Calculated properties

At the r²SCAN level, β-lithium orthovanadate shows a r2SCAN-BTE orientationally averaged lattice thermal conductivity at room temperature in the isotopically pure limit of 16.57 W/m·K and a four-phonon contribution to the total scattering rate of heat-carrying phonons at room temperature (BTE, r2SCAN) of 7 %.

According to r²SCAN, Na3AgSn2O6 in C2/m has a r2SCAN-BTE orientationally averaged lattice thermal conductivity at room temperature in the isotopically pure limit of 2.73 W/m·K and a four-phonon contribution to the total scattering rate of heat-carrying phonons at room temperature (BTE, r2SCAN) of 20 %.